crystal	space group	system	method	remark	result
ordered In0.5Ga0.5As	P3m1	-	PET-OMAD-S (machine-learned potential)	-	polycrystalline shear modulus in the Voigt-Reuss-Hill approximation 29.34 GPa; Young's modulus E in the Hill approximation 75.39 GPa; single-crystal elastic constant C11 98.51 GPa; single-crystal elastic constant C12 43.28 GPa; single-crystal elastic constant C13 30.38 GPa; single-crystal elastic constant C33 120.9 GPa
alpha-germanium nitride	-	+2% biaxial strain in the (0001) plane	HSE06@PBE	-	calculated lowest direct band-gap energy E_dir 3.237 eV
Mg4MnO5	R-3m	-0.8% uniaxial strain along [0001]	PBE	-	magnetic moment 0.5 μB per atom
Ti2CSi	R-3m	at 2 GPa	PBE	-	V/N 13 Å³/atom
Na3FeO4	Pmn21	-	LDA	-	V/N 12 Å³/atom
Ir5CoAl6	Cmmm	-1% uniaxial strain along [100]	PBE	-	longest Co bond length in the first coordination shell 2.551 Å; strain averaged over the two transverse directions 0.278 %
lanthanum fluoride (LaF3)	Pnma	-1% uniaxial strain along [100]	PET-OMat-S (machine-learned potential)	without LO-TO splitting	highest phonon wavenumber at q = 0 (without LO–TO splitting) 436 cm⁻¹
cadmium tin nitride (CdSnN2)	R3m	-	PBEsol	-	D(E) averaged from about 0.2 eV below to about 0.2 eV above E_F 0.165 states/eV per atom; average Fermi velocity 1.892 10⁵ m/s
GST124 (GeSb2Te4)	-	2D slab	PBE	doubtful	electron effective mass m* 0.10 m_0
Sn3S2Se	P-3m1	-	PET-OMAD-S (machine-learned potential)	without LO-TO splitting	highest phonon wavenumber at q = 0 (without LO–TO splitting) 210 cm⁻¹
ordered PdGe0.5Si0.5	P21/m	-	r2SCAN	-	D(E) averaged from about 0.2 eV below to about 0.2 eV above E_F 0.286 states/eV per atom
Na2PbPBr	Cmmm	-	PBE	-	V/N 30 Å³/atom